First-principles data

MS-B86bl predicts that orthorhombic Ti2TaAl5 (Pmmm) has a formation energy of -0.37 eV per atom.